DFT results

At the r2SCAN level, Mg3Ag3Ga2 in P-62m shows a field gradient Vzz (Ga) of 5.21 ×10²¹ V/m², a field gradient's asymmetry (Ga) of 0.00, a quadrupole coupling size (Ga) of 21.5 MHz and a highest NQR line (Ga) of 10.8 MHz.
At the r2SCAN level, Ba2YNbO6 in C2/m shows a field gradient Vzz (Ba) of -2.06 ×10²¹ V/m², a field gradient's asymmetry (Ba) of 0.58, a quadrupole coupling size (Ba) of 11.8 MHz, a highest NQR line (Ba) of 6.20 MHz, a field gradient Vzz (Y) of -0.52 ×10²¹ V/m² and a field gradient's asymmetry (Y) of 0.99.
According to r2SCAN+rVV10, C13H12Cl2N2OZn in P-1 has a field gradient Vzz (Zn) of 4.43 ×10²¹ V/m², a field gradient's asymmetry (Zn) of 0.59, a quadrupole coupling size (Zn) of 13.1 MHz, a highest NQR line (Zn) of 3.71 MHz, a field gradient Vzz (O) of 16.7 ×10²¹ V/m² and a field gradient's asymmetry (O) of 0.60.
At the r2SCAN level, Mn3Pd2Au3 in P-62m shows a field gradient Vzz (Mn) of -2.97 ×10²¹ V/m², a field gradient's asymmetry (Mn) of 0.45, a quadrupole coupling size (Mn) of 23.7 MHz, a highest NQR line (Mn) of 6.86 MHz, a field gradient Vzz (Pd) of -1.34 ×10²¹ V/m² and a field gradient's asymmetry (Pd) of 0.85.
According to r2SCAN, NiMnS3 in R-3 has a field gradient Vzz (Ni) of 0.88 ×10²¹ V/m², a field gradient's asymmetry (Ni) of 0.00, a quadrupole coupling size (Ni) of 3.45 MHz, a highest NQR line (Ni) of 1.72 MHz, a field gradient Vzz (Mn) of 0.59 ×10²¹ V/m² and a field gradient's asymmetry (Mn) of 0.00.
At the r2SCAN+rVV10 level, Ba2LaSnS5 in Cmc21 shows a field gradient Vzz (La) of 8.38 ×10²¹ V/m², a field gradient's asymmetry (La) of 0.30, a quadrupole coupling size (La) of 41.7 MHz, a highest NQR line (La) of 8.86 MHz, a field gradient Vzz (Sn) of 16.7 ×10²¹ V/m² and a field gradient's asymmetry (Sn) of 0.84.
At the r2SCAN level, Sr3Rh2Zn in R-3c shows a field gradient Vzz (Zn) of -9.31 ×10²¹ V/m², a field gradient's asymmetry (Zn) of 0.00, a quadrupole coupling size (Zn) of 27.5 MHz and a highest NQR line (Zn) of 8.24 MHz.
According to r2SCAN+rVV10, C22H24N2O6 in P-1 has a field gradient Vzz (N) of -6.83 ×10²¹ V/m², a field gradient's asymmetry (N) of 0.05, a quadrupole coupling size (N) of 3.38 MHz and a highest NQR line (N) of 2.58 MHz.